When the B20 ruthenium monosilicide(0 0 1) surface (4.7 Å film) is calculated with GGA-PBEsol, the nearest-neighbor distance averaged over all atoms is 2.378 Å, the z_max − z_min of the slab's atomic positions is 3.007 Å and the shortest nearest-neighbor distance is 2.375 Å.
We ran WC on C1 N1 Zr4 (space group Cmmm) (remark: doubtful: it includes the strain energy of another functional's geometry) and found that its formation enthalpy is -1.10 eV per atom.
We ran DFT-LDA on the (11-20) surface of SiTiN2 (space group R-3m) (6.9 Å film) (remark: doubtful: it includes the strain energy of another functional's geometry) and found that its surface energy is 2.80 J/m².
When a sheet of CaHBr (space group P4/nmm) (1 layer) is calculated with PBEsol+D3(BJ), the theoretical smallest valence-to-conduction band gap at the same k-point is 4.130 eV.
When a neutral titanium-site vacancy in half-Heusler titanium cobalt antimonide (space group F-43m) (24-atom cell, from the pure elements) is calculated with r2SCAN meta-GGA, the formation enthalpy is 3.68 eV.
We ran GGA-PBE on a neutral hydrogen-site vacancy in H2 K1 N1 (space group P21/m) (32-atom cell, from the pure elements) and found that its formation enthalpy is 2.34 eV.
When the Cu6 Ni1(0 0 1) surface (space group C2/m) (7.6 Å film) is calculated with GGA-PBE, the nearest-neighbor distance averaged over all atoms is 2.507 Å, the z_max − z_min of the slab's atomic positions is 6.347 Å and the shortest nearest-neighbor distance is 2.493 Å.
We ran DFT-LDA on the ordered Mg0.5Zn0.5F2(1 0 0) surface (space group Cmmm) (9.7 Å film) and found that its theoretical smallest valence-to-conduction band gap at the same k-point is 4.460 eV.
When a neutral N vacancy (site 1 of 4) in In3GaN4 (space group P3m1) (32-atom cell) is calculated with GGA-PBEsol (remark: doubtful), the net spin magnetic moment per cell is 0.210 μB and the maximum local spin moment is 0.014 μB.
We ran SevenNet-l3i5 (machine-learned potential) on the zinc-blende aluminium phosphide(1 1 0) surface (space group F-43m) (9.7 Å film) and found that its surface energy is 0.87 J/m².
When the N2 Ta1 W1(11-20) surface (space group P3m1) (6.1 Å film) is calculated with GGA-PBEsol, the surface energy is 1.47 J/m².
We ran PET-OMat-S (machine-learned potential) on In substituting for Ag in AgCuAl3 (space group P3m1) (1 in 6) and found that its energy of substitution is 1.49 eV.
When As4 Ga1 In4 Sb1 (space group Cm) is calculated with GGA-PBEsol, the theoretical HOMO-LUMO energy gap ΔE_HL is 0.000 eV.
We ran r²SCAN+D3(BJ)-ATM on the Ir1 O4 Ti1(1 0 0) surface (space group Cmmm) (6.4 Å film) and found that its work function Φ is 5.81 eV.
We ran DFT-LDA on the (100) surface of epsilon-Cu3Sn (space group Pmmn) (6.4 Å film) (remark: doubtful: it includes the strain energy of another functional's geometry) and found that its surface energy is 1.27 J/m².
We ran GGA-PBE on rutile-type PdF2 (space group P42/mnm) and found that its electronic density of states near the Fermi level (within about 0.2 eV) is 0.812 states/eV per atom.
When a neutral antimony-site vacancy in nisbite (nickel diantimonide) (24-atom cell, Ni-rich) is calculated with GGA-PBE, the formation enthalpy is 1.43 eV.
We ran r2SCAN meta-GGA on an indium dopant on a lead site in Pb2 S6 Ti1 (space group P-3m1) (1 in 8) (remark: doubtful) and found that its net spin magnetic moment per cell is 0.007 μB and its maximum local spin moment is 0.000 μB.
We ran GGA-PBE on the Si4 Ti1 V1(1 1 0) surface (space group F222) (6.1 Å film) and found that its work function Φ is 4.23 eV.
When the (0 0 1) facet of elemental silver (Ag) (8.2 Å film) is calculated with EAM (force field), the surface energy is 0.70 J/m². As measured, Ag (Fm-3m) has a mean surface energy of 1.14 J/m² (crystal-vapor).
We ran GGA-PBE on the Ge4 Nb1 Ti1(0 1 0) surface (space group Amm2) (5.6 Å film) and found that its surface energy is 1.44 J/m².
When a neutral zinc-site vacancy (site 4 of 4) in ordered Cd0.2Zn0.8S (space group Cm) (30-atom cell, from the pure elements) is calculated with vdW-DF-cx (remark: doubtful: it includes the strain energy of another functional's geometry), the formation enthalpy is 4.07 eV.
We ran PBEsol+SOC on a (001) film of ScAu2 (about 13 Å thick) and found that its electronic density of states near the Fermi level (within about 0.2 eV) is 0.565 states/eV per atom.
When a neutral F interstitial in HInO2 (space group Pmn21) (32-atom cell, from the pure elements) is calculated with SevenNet-l3i5+D3(BJ) (machine-learned potential), the formation enthalpy is 0.82 eV.
We ran r2SCAN meta-GGA on the 2H-carborundum(11-20) surface (space group P63mc) (6.2 Å film, hydrogen-capped) and found that its excess energy per unit surface area vs. the bulk and free H2 molecules is 0.015 J/m².
We ran GGA-PBE on the C2 Hf1 Nb1(0 1 0) surface (space group Pmmn) (6.9 Å film) and found that its work function Φ is 3.49 eV.
We ran DFT-LDA on the vanadium aluminium carbide MAX phase(10-10) surface (space group P63/mmc) (7.6 Å film) (remark: doubtful: it includes the strain energy of another functional's geometry) and found that its surface energy is 3.53 J/m².
When a neutral hafnium-site vacancy (site 3 of 3) in ordered Hf0.5Zr0.5N (space group Pm) (24-atom cell) is calculated with GGA-PBE, the electronic density of states near the Fermi level (within about 0.4 eV) is 0.264 states/eV per atom.
We ran r2SCAN meta-GGA on L12 AgPt3 (space group Pm-3m) and found that its S-wave velocity of the polycrystalline material is 1.922 km s⁻¹ and its Debye temperature from elastic wave velocities is 257.6 K.
When a neutral aluminum antisite on the arsenic site (site 2 of 3) in ordered AlAs0.5Sb0.5 (space group P3m1) (48-atom cell, from the pure elements) is calculated with GGA-PBEsol (remark: doubtful), the formation enthalpy is 2.93 eV.
We ran HSE06 hybrid DFT on the nitrate of potash phase IV(0 1 0) surface (10.6 Å film) and found that its E_vac − E_VBM is 7.55 eV.
We ran r2SCAN meta-GGA on a (11-20) film of CrB2 (about 7 Å thick, with W for the outermost Cr) and found that its magnetic moment per atom is 0.36 μB per atom.